Simulation summary

Q: What does r²SCAN+rVV10 with HSE06 band edges give for tin(100)/beryllium aluminate (100)?
A: The Schottky barrier height for electrons is 4.97 eV.

Q: What does r²SCAN with dielectric-dependent hybrid r²SCAN band edges give for the epitaxial zirconia/silicon(100) interface, with 2 added O atoms (remark: doubtful; this method failed its lab check)?
A: The CBM of ZrO₂ above the VBM of Si is 1.65 eV.